1. MgZn2O3 (#186), +1% biaxial strain in the (10-10) plane: CHGNet 0.3.0 (machine-learned potential) energy relative to the unstrained cell 1.110 meV/atom, mean in-plane stress, positive in tension 1.427 GPa
2. willemite-II trisilicon tetranitride, +1% uniaxial strain along [001]: GFN1-xTB (tight binding) energy relative to the unstrained cell 0.636 meV/atom, uniaxial stress, positive in tension 1.965 GPa
3. RhPt (#166), +1.6% biaxial strain in the (0001) plane: GGA-PBE (remark: doubtful) energy relative to the unstrained cell 9.726 meV/atom
4. Pb2ZrNbO6 (#123), +3% uniaxial strain along [110]: WC (remark: doubtful) energy relative to the unstrained cell 5.655 meV/atom
5. Sc2GaAlN4 (#156), +1.6% biaxial strain in the (0001) plane: GGA-PBEsol energy relative to the unstrained cell 4.474 meV/atom, mean in-plane stress, positive in tension 3.526 GPa
6. 1T-hafnium(IV) selenide (#164), +1.5% biaxial strain in the (0001) plane: PBE+D3(BJ) energy relative to the unstrained cell 4.524 meV/atom, mean in-plane stress, positive in tension 1.998 GPa
7. K2ZrO3 (potassium metazirconate) (#62), +2.25% shear strain between [001] and [010]: PET-OMAD-S (machine-learned potential) energy relative to the unstrained cell 0.555 meV/atom, shear stress 0.446 GPa
8. Sr2HfTiO6 (#38), +3% shear strain between [001] and [100]: GGA-PBEsol energy relative to the unstrained cell 2.998 meV/atom, shear stress 2.474 GPa
9. MgCdSSe (#156), -2.4% biaxial strain in the (10-10) plane, other dimensions held: AM05 energy relative to the unstrained cell 10.71 meV/atom, mean in-plane stress, positive in tension -2.891 GPa
10. Mg3Zn3Al4N8 (#5), +1.5% uniaxial strain along [010]: GGA-PBEsol energy relative to the unstrained cell 1.383 meV/atom, uniaxial stress, positive in tension 2.651 GPa
11. CuAlO2 (I-42d), +0.8% biaxial strain in the (001) plane: SevenNet-0 (machine-learned potential) energy relative to the unstrained cell 0.649 meV/atom, mean in-plane stress, positive in tension 1.133 GPa
12. Si2CGe (#115), -1% uniaxial strain along [110]: GFN1-xTB (tight binding) energy relative to the unstrained cell 0.706 meV/atom, uniaxial stress, positive in tension -1.285 GPa
13. CsPbBr2I (#123), +0.8% biaxial strain in the (100) plane: GGA-PBEsol energy relative to the unstrained cell 0.818 meV/atom, mean in-plane stress, positive in tension 0.392 GPa
14. In2GaAlSb4 (#25), +2% biaxial strain in the (001) plane, other dimensions held: GGA-PBEsol energy relative to the unstrained cell 7.103 meV/atom, mean in-plane stress, positive in tension 1.821 GPa
15. ScBi2FeO6 (#146), +2.4% uniaxial strain along [0001], other dimensions held: MACE-MPA-0 (machine-learned potential) energy relative to the unstrained cell 3.705 meV/atom, uniaxial stress, positive in tension 3.464 GPa
16. CdMg2ZnO4 (Amm2), +2.4% biaxial strain in the (001) plane: PET-OMAD-S (machine-learned potential) energy relative to the unstrained cell 7.729 meV/atom, mean in-plane stress, positive in tension 3.789 GPa
17. Cu2ZnHfSe4 (#82), -1% uniaxial strain along [001]: MACE-MPA-0 (machine-learned potential) energy relative to the unstrained cell 0.236 meV/atom, uniaxial stress, positive in tension -0.316 GPa
18. CuZnAs (#216), +1% biaxial strain in the (001) plane: PET-MAD-S 1.6 (machine-learned potential) energy relative to the unstrained cell 0.522 meV/atom, mean in-plane stress, positive in tension 0.519 GPa
19. Ga2CS (#156), +3% biaxial strain in the (0001) plane, other dimensions held: GGA-PBE energy relative to the unstrained cell 21.85 meV/atom, mean in-plane stress, positive in tension 6.696 GPa
20. La4ZnAs4O (P-43m), -3% biaxial strain in the (001) plane: SevenNet-l3i5+D3(BJ) (machine-learned potential) energy relative to the unstrained cell 17.69 meV/atom, mean in-plane stress, positive in tension -4.019 GPa
21. Fe3CoPdNi (#8), +2.4% uniaxial strain along [001], other dimensions held: SevenNet-l3i5 (machine-learned potential) energy relative to the unstrained cell 4.497 meV/atom, uniaxial stress, positive in tension 4.631 GPa
22. WS2 (tungsten(IV) sulfide), sheet, +2% uniaxial strain in its plane, at right angles to a shortest lattice vector: PW91 energy relative to the unstrained cell 4.580 meV/atom, uniaxial stress, positive in tension 2.588 N/m
23. Al4PAs2Sb (R3m), -0.5% uniaxial strain along [0001]: GGA-PBEsol energy relative to the unstrained cell 0.235 meV/atom, uniaxial stress, positive in tension -0.601 GPa
24. ordered W0.25Mo0.75O3 (#6), +1% uniaxial strain along [100]: rVV10 energy relative to the unstrained cell 0.596 meV/atom, uniaxial stress, positive in tension 1.431 GPa
25. ordered InTe0.5S0.5 (#69), -2% biaxial strain in the (100) plane: GGA-PBE energy relative to the unstrained cell 3.211 meV/atom, mean in-plane stress, positive in tension -0.838 GPa
26. YLuO3 (#156), +3.6% biaxial strain in the (0001) plane: GGA-PBE energy relative to the unstrained cell 28.13 meV/atom, mean in-plane stress, positive in tension 9.080 GPa
27. GeSi2O6 (C222), +3% biaxial strain in the (001) plane: MACE-MPA-0+D3(BJ) (machine-learned potential) energy relative to the unstrained cell 9.699 meV/atom, mean in-plane stress, positive in tension 3.521 GPa
28. ordered Ta0.25Nb0.75O2 (#65), +1% biaxial strain in the (001) plane: SevenNet-l3i5 (machine-learned potential) energy relative to the unstrained cell 2.275 meV/atom, mean in-plane stress, positive in tension 2.996 GPa
29. VFeP2S6 (C2), +2% biaxial strain in the (001) plane: LDA (remark: doubtful: it includes the strain energy of another functional's geometry) energy relative to the unstrained cell 30.72 meV/atom
30. ordered Mg0.5Zn0.5O (#166), -1% uniaxial strain along [0001]: rigid-ion Morse (force field) energy relative to the unstrained cell 0.817 meV/atom, uniaxial stress, positive in tension -2.803 GPa
31. In4Ga2P5As (#6), -2% biaxial strain in the (100) plane: GGA-PBE energy relative to the unstrained cell 6.219 meV/atom, mean in-plane stress, positive in tension -2.007 GPa
32. Ti2CN (#59), +1.6% uniaxial strain along [010], other dimensions held: GFN1-xTB (tight binding) energy relative to the unstrained cell 3.480 meV/atom, uniaxial stress, positive in tension 6.385 GPa